Computed values

B(SiH$_3$)Cl⁻ + Cl dissociation channel of isolated B(SiH$_3$)Cl$_2$⁻ by ωB97M-V//ωB97X-D3(BJ) (remark: not checked against measurements; a ground state's spin is unsure) -> energy change on dissociation at 0 K 5.03 eV
MgO (Fm-3m), in shear on (110) along [001], other stresses relaxed by HSE06 on r2SCAN geometries (remark: past the first instability in r2SCAN; on a coarse k-mesh that may miss the band edges) -> band gap at the r2SCAN maximum stress 4.05 eV
c-BP, beryllium incorporated on the boron sublattice, in the q = -1 charge state by DFT-HSE06 -> Be-P bond length (4 nearest P atoms) 2.03 Å, Be–P bond-stretching stiffness for each of the 4 P atoms closest to Be 10.0 eV/Å²
Ca-Si co-doped wurtzite Al$_{0.67}$Sc$_{0.33}$N with 4.17% Ca and 4.17% Si on the cation sites, cell and ions relaxed to zero stress, single Al$_{28}$Sc$_{16}$Si$_2$Ca$_2$N$_{48}$ SQS cell by HSE06 on r2SCAN+rVV10 geometries (remark: this method missed its lab check) -> calculated band-gap energy (counting any defect levels) 4.2 eV
gas-phase dissociative ionization e⁻ + SeCl(OMe) → SeCl + OCH3⁺ (rearranged) + 2 e⁻ by PBE0-D3(BJ)//ωB97X-D3(BJ) (remark: not checked against measurements) -> 0 K thermochemical limit for the reaction 9.55 eV
hydroxyl-covered (0001) face of hexagonal La$_2$O$_3$ with an areal density of 10.0 OH nm⁻², reaction O-H* + HfCl4 → O-HfCl3* + HCl (first ligand exchange), in-plane supercell area 1.20 nm² by RPBE//r2SCAN+rVV10 (remark: r2SCAN+rVV10 missed its lab check on barriers; a higher saddle may lie on the way; a lower path may exist; other bonds change too; the saddle may be that of another motion) -> activation energy from the adsorbed state 1.16 eV, transition state energy with respect to the isolated reactants -0.67 eV, backward barrier from an intermediate 1.28 eV
NH$_2$/NH-terminated β-Si$_3$N$_4$(0001) (6.0 NH$_2$ nm⁻², 6.0 NH nm⁻²), reaction N-SiH2(NHtBu)* + NH3 → N-SiH2(NH2)* + tBuNH2 (co-reactant's ligand exchange; following N-H* + SiH2(NHtBu)2 → N-SiH2(NHtBu)* + tBuNH2; the grafted Si is bonded to one NH of the surface), in-plane supercell area 1.50 nm² by transition-state theory on HSE06-D3(BJ)//r2SCAN+rVV10 (remark: r2SCAN+rVV10 missed its lab check on barriers) -> log10 of the gas-surface reaction rate in s⁻¹ per free site at a reactant gas pressure of 1 Torr and 100 °C -12.5, log10 of the gas-surface reaction rate in s⁻¹ per free site at a reactant gas pressure of 1 Torr and 200 °C -9.5, log10 of the gas-surface reaction rate in s⁻¹ per free site at a reactant gas pressure of 1 Torr and 300 °C -7.6, log10 of the gas-surface reaction rate in s⁻¹ per free site at a reactant gas pressure of 1 Torr and 400 °C -6.2, log10 of the rate constant in s⁻¹ from the adsorbed state at 100 °C -7.1, log10 of the rate constant in s⁻¹ from the adsorbed state at 200 °C -3.2
AlH2(MeCp) adsorbed on Al/Sc-terminated Al3Sc(111) by rev-vdW-DF2 (remark: some starts fell apart, so it may be short-lived) -> vibrational zero-point energy change accompanying adsorption 0.03 eV, net Bader charge of the adsorbate -0.53 e, Δφ on adsorption at 1.16 nm² per adsorbate -0.45 eV, top harmonic vibrational frequency of the adsorbed species 3151 cm⁻¹
amorphous Al2O3 with 7.2 OH per nm², inhibitor layer of phenol (bound by phenol + OH* → C6H5O* + H2O), 1.11 nm² cell by optB88-vdW//r2SCAN+rVV10 (remark: r2SCAN+rVV10 missed its lab check on layers' densities and losses; one patch of a glass that a learned potential made; the slab has a lower form) -> maximum coverage before sites run out or added molecules gain over 0.7 eV less than the first 3.6 molecules per nm²
2×1-reconstructed Ge(001), otherwise Cl-terminated, reaction GeH4(g) → GeH3* + H* (dissociative adsorption) at the two atoms of one dimer (bare Ge and bare Ge), in-plane supercell area 2.56 nm² by HSE06-D3(BJ)//r2SCAN+rVV10 (remark: not checked against measurements; other bonds change too; the product isn't quite the equation's) -> product energy referenced to the separated reactants -0.24 eV
3C-SiC (F-43m), Co on Si's site, charge +1, no free-carrier scattering, 1e20 defects/cm³ by HSE06 (partly with r2SCAN force constants) + T-matrix and Boltzmann transport (remark: the same calculation in r2SCAN missed its lab check on dopants that give free carriers; from a small supercell, whose images affect the defect strongly) -> average phonon-defect scattering rate at 2 THz due to the mass difference only 0.087 ns⁻¹, average phonon-defect scattering rate at 3 THz due to the mass difference only 0.53 ns⁻¹, average phonon-defect scattering rate at 4 THz due to the mass difference only 2.2 ns⁻¹, average phonon-defect scattering rate at 6 THz due to the mass difference only 30 ns⁻¹, average phonon-defect scattering rate at 8 THz due to the mass difference only 110 ns⁻¹, average phonon-defect scattering rate at 12 THz due to the mass difference only 43 ns⁻¹
OsAl (Pm-3m), N migration by the interstitial mechanism by r2SCAN + harmonic transition-state theory (remark: not checked against measurements) -> log10 of the diffusion coefficient in m²/s at 100 °C -31.8, log10 of the diffusion coefficient in m²/s at 400 °C -20.3, log10 of the diffusion coefficient in m²/s at 800 °C -14.9, Arrhenius activation energy E$_a$ of diffusion at 400 °C 1.92 eV, log₁₀[D₀/(m² s⁻¹)] at 400 °C -5.9
InGaZnO4 (P2/m), Os on Ga's site, with its cations ordered, net spin 2 μB at charge +3 and 1 μB at charge +2 by HISS (remark: such values missed their lab check) -> vertical photoluminescence energy for electron capture at charge +3 1.61 eV, optical ionization energy (vertical) for electron detrapping from charge +2 3.67 eV, E$_{em}$ for hole capture at q = +2 (vertical, if radiative) 0.37 eV, vertical photoionization energy for hole emission from charge state +3 2.43 eV
Zr$_2$NiP (P2$_1$/m), at the r2SCAN equilibrium geometry, lattice constants ordered b < a < c by LAK -> ⟨v$_F$⟩ 3.64 ×10⁵ m/s
Mg-doped m-ZrO$_2$ (P21/c), 3.12 cat% Mg, with 1.56% compensating O vacancies, on a (111) polar-phase template at +2% epitaxial strain, in its own energetically favored orientation, one Zr$_{31}$MgO$_{63}$ quasirandom configuration by DFT-PBEsol (remark: not checked against measurements) -> smallest of the three pseudocubic lattice parameters 4.962 Å, intermediate edge length of the pseudocubic cell 5.125 Å, largest pseudocubic lattice parameter 5.323 Å
Ru(C2H5)Cp(CO) adsorbed on Ru(10-15) by RPBE//rev-vdW-DF2 (remark: the same calculation in rev-vdW-DF2 missed its lab check) -> ΔE$_f$ [Ru(s), CH$_4$(g), H$_2$O(g), H$_2$(g) reference] 8.47 eV
SiH2(NHtBu)2 adsorbed on amorphous SiO2 with 4.1 OH per nm², molecularly adsorbed at 0.69 per nm² by HSE06-D3//r2SCAN+rVV10 (remark: the same calculation in r2SCAN+rVV10 missed its lab check; one small patch, and a learned potential made the glass; the surface is metastable, as it has a lower form) -> adsorbate binding energy E$_b$ (more negative = stronger binding) -1.38 eV
one adsorbed Co atom at a B-type step (triangular, {111}-like step face) on Co(0001) by RPBE -> adatom energy at the step bottom relative to the terrace -0.540 eV
single gas-phase pair of neutral C and Ba atoms, lowest state found, referenced to the free atoms by scalar-relativistic Hartree-Fock (remark: not checked against measurements) -> E$_{int}$ at R = 0.45 Å 951.9 eV, E$_{int}$ at R = 0.5 Å 709.5 eV, E$_{int}$ at R = 0.6 Å 410.3 eV, E$_{int}$ at R = 0.7 Å 253.2 eV, E$_{int}$ at R = 0.8 Å 163.0 eV, E$_{int}$ at R = 0.9 Å 106.0 eV
clean Mo(110), Cl atom (bonded to 3 Mo of the surface) of the adsorbed product of the step SiH2Cl2 → SiH2Cl* + Cl*, adsorbed at an areal density of 0.89/nm² by r2SCAN ΔSCF on r2SCAN+rVV10 geometries (remark: its lab check passed, but had no case like this; the product may have lower forms) -> Cl 2p3/2 BE (vs. E$_F$, one-point calibration to experiment) 199.40 eV
AlSb (F-43m), 1/6[11-2](111) slip, slip between the narrowly spaced planes (glide set), 10×10²⁰ conduction electrons per cubic centimetre by LDA on r2SCAN geometries (remark: not checked against measurements) -> unstable stacking energy, atoms relaxed only perpendicular to the fault plane 1096 mJ/m², generalized stacking fault energy (GSFE) at the end of the slip path, relaxed only normal to the fault plane 16.4 mJ/m²
P replacing W at the (114)[1-10] STGB in C11b WSi$_2$, X_W substitutional at the GB, distance to GB plane 0.7 Å, one X atom per 0.82 nm² by DFT-r2SCAN (remark: not checked against measurements) -> segregation energy E$_{seg}$ (zero: solute substituting in bulk WSi$_2$, negative: bound) -2.54 eV
TaBr4 adsorbed on Al-terminated Al3Ta(110) by RPBE//rev-vdW-DF2 (remark: the same calculation in rev-vdW-DF2 missed its lab check on binding energies) -> adsorption free energy in the harmonic approximation at 200 °C and 10 Pa -0.45 eV, adsorption free energy in the harmonic approximation at 300 °C and 10 Pa -0.15 eV, adsorption free energy in the harmonic approximation at 400 °C and 10 Pa 0.14 eV
gaseous SiCl(OMe), name: chloro(methoxo)silicon by B2GP-PLYP-D3(BJ)//ωB97X-D3(BJ) (remark: not checked against measurements) -> ionisation energy (vertical) 9.66 eV, adiabatic ionization energy (AIE) 9.01 eV, adiabatic electron affinity 0.39 eV, vertical electron detachment energy of the anion 0.85 eV